First-principles data

Compound, Space group, System, Functional, Remark, Isotropic hf interaction constant a of ⁶⁹Ga [MHz], Ga-69 dipolar hyperfine constant A_dip (A∥ = A_iso + 2A_dip) [MHz]
monoclinic gallium oxide, -, "V_Ga-V_O associate, charge 0, spin 1/2, on the Ga site with 4 O at a mean 1.84 Å and the O site with 3 Ga at a mean 1.91 Å, about Cs symmetry, nucleus: Ga with 6 O at 1.96 to 2.03 Å, part of the defect, 3.67 Å from the atom with the most spin", DD-PBE0 on HSE06 geometries, the isotropic part lacks core polarization, -2.00, 0.39
wurtzite gallium nitride, #186, "B_Ga-B_Ga associate, charge +1, spin 1/2, about C1 symmetry, nucleus: Ga with 4 N at 1.94 to 2.00 Å, 3.26 Å from the atom with the most spin", r2SCAN on HSE06 geometries, the isotropic part lacks core polarization; in a test radical the isotropic part was over 25% off the all-electron value, -11.4, 0.71
monoclinic IGZO (InGaZnO4), #10, "Si_Ga-V_Zn associate, Ga and Zn ordered in rows, charge 0, spin 1/2, about C1 symmetry, nucleus: Ga with 5 O at 1.87 to 2.18 Å, 1.89 Å from the atom with the most spin", HSE, this charge is never the stable one; the isotropic part lacks core polarization, -98.1, -0.99
ZB gallium arsenide, -, "C_i, charge +1, spin 1/2, about C2v symmetry, nucleus: Ga with 4 As at 2.44 to 2.45 Å, 6.21 Å from the atom with the most spin, mean of 2 alike", HSE, the isotropic part lacks core polarization, 10.5, 0.41